Computed values

Formula, Symmetry, Case, Theory, Result
Ba8O24Ta7, P-3m1, -, r2SCAN, net spin moment 0.00 Bohr magnetons per atom
Cu11LiSc12Se36Sr12, Imm2, -, r2SCAN, calculated band gap 0.99 eV
Sr5Sb2O2, Ima2, P on O's site, "r2SCAN+rVV10, against HSE06's band edges", "acceptor ionisation energy (E_A − E_V) 0.50 eV; trap depth of the deepest defect level, relative to the nearest band edge 0.50 eV"
BiRhSm(010) surface, Pnma, -, r2SCAN, surface energy per unit area 0.97 J/m²